Task: estimate the ωB97X-D3(BJ) result for gaseous Fe(dmbd)(CO)3⁻ (doublet, rearranged, anion of: tricarbonyl(2,3-dimethylbutadiene)iron).
Answer: q$_{Hirshfeld}$(Fe) -0.06 e and spin population (Hirshfeld) of the iron atom 0.99